Computed values

formula  symmetry  case  functional  remark  result
tetragonal HfCuGe2  P4/nmm  (100) surface plane, d_slab = 7.5 Å  vdW-DF-cx  -  electronic density of states near the Fermi level (within about 0.2 eV) 0.611 states/eV per atom
tetragonal CaSc4Ga5  P4/mmm  -  r2SCAN meta-GGA  -  electronic density of states near the Fermi level (within about 0.2 eV) 0.457 states/eV per atom
orthorhombic BaPd2Al5  Immm  (100) surface plane, d_slab = 10.4 Å  BEEF-vdW  -  electronic density of states near the Fermi level (within about 0.2 eV) 0.579 states/eV per atom
Ni5Zn2As  I4/mmm  (100) surface, 7.2 Å film  DFT (PBEsol)  doubtful  electronic density of states near the Fermi level (within about 0.2 eV) 0.884 states/eV per atom
BaCuSe2  -  (001) surface slab, thickness ≈ 9 Å, indices referred to the ordered cell  r2SCAN meta-GGA  -  electronic density of states near the Fermi level (within about 0.2 eV) 0.309 states/eV per atom
rock-salt GaP  Fm-3m  (001) surface plane, d_slab = 7.6 Å  rSCAN  -  electronic density of states near the Fermi level (within about 0.2 eV) 0.512 states/eV per atom
MoNi4  I4/m  (101) surface, 8.9 Å film  r²SCAN+SOC  -  electronic density of states near the Fermi level (within about 0.2 eV) 0.994 states/eV per atom
Hf2ZrNbN3  R3m  (11-20) surface, 4.8 Å film  r2SCAN meta-GGA  -  electronic density of states near the Fermi level (within about 0.2 eV) 0.627 states/eV per atom
tetragonal MoCo2Ni  I-4m2  (100) surface plane, d_slab = 7.1 Å  r2SCAN meta-GGA  -  electronic density of states near the Fermi level (within about 0.2 eV) 0.816 states/eV per atom; spin polarization P close to the Fermi level 10.29 %; highest spin magnetic moment among all atomic sites 1.939 Bohr magnetons
trigonal BaInGe  P3m1  (11-20) surface plane, d_slab = 9.1 Å  DFT (PBEsol)  -  electronic density of states near the Fermi level (within about 0.2 eV) 0.689 states/eV per atom
MgTaGe  -  (001) surface slab, thickness ≈ 14 Å, indices referred to the ordered cell  SOGGA  -  electronic density of states near the Fermi level (within about 0.2 eV) 0.570 states/eV per atom
Pd3NiZn2  Cmmm  (010) surface, 6.3 Å film  HISS  -  electronic density of states near the Fermi level (within about 0.2 eV) 0.215 states/eV per atom; spin polarization P close to the Fermi level 2.24 %; highest spin magnetic moment among all atomic sites 0.981 Bohr magnetons
orthorhombic Ca3RhCu  Pmmn  (001) surface plane, d_slab = 12.9 Å  HISS  -  electronic density of states near the Fermi level (within about 0.2 eV) 0.347 states/eV per atom
NiCu2Zn3  P4/mmm  (101) surface, 10.4 Å film  DFT-LDA  -  electronic density of states near the Fermi level (within about 0.2 eV) 0.362 states/eV per atom
trigonal Ta3Cu2Al3  P3m1  (11-20) surface plane, d_slab = 10.9 Å  r2SCAN meta-GGA  -  electronic density of states near the Fermi level (within about 0.2 eV) 0.477 states/eV per atom
RhCo2  P4/nmm  (001) surface, 10.4 Å film  r2SCAN meta-GGA  -  electronic density of states near the Fermi level (within about 0.2 eV) 1.031 states/eV per atom; spin polarization P close to the Fermi level -64.27 %; highest spin magnetic moment among all atomic sites 2.034 Bohr magnetons